r²SCAN+rVV10//rev-vdW-DF2 predicts that Ir(cyclo[C(CH2)CHCHCHCH])(chd)* dissociation on Ir(111) (forming Ir(chd)* + cyclo[C(CH2)CHCHCHCH]*) (chd: 1,3-cyclohexadiene) (remark: the same calculation in rev-vdW-DF2 missed its lab check) has an activation barrier relative to the adsorbed reactant of 0.35 eV.